Simulation summary

wurtzite-type Al$_{0.75}$Sc$_{0.25}$N with lanthanum substituted on 2.08% of the cation sites (stress-free, one quasi-random Al35Sc12LaN48 cell, single domain) was studied in DFT-LDA (remark: the same calculation in r2SCAN+rVV10 missed its lab check), where its piezoelectric constant d33 equals 18.6 pm/V, its piezoelectric constant d31 equals -7.0 pm/V, its piezoelectric constant d15 equals -3.9 pm/V and its piezoelectric constant d33,f of a clamped film (along c) equals 10.59 pm/V. Within BEEF-vdW on rescaled rev-vdW-DF2 geometries, a substitutional fluorine impurity on a host site 0.7 Å below the stepped (211) face of iridium (F relaxes off the site) (remark: the same calculation in rev-vdW-DF2 missed its lab check on pure metals; metastable, as the impurity lies lower away from the site) is found to have a substitution energy (F taken from gaseous HF minus ½ H2, Ir returned to solid Ir) of 1.69 eV and a segregation energy (from the like site 4.6 Å deep, negative if this site is favored) of -2.65 eV.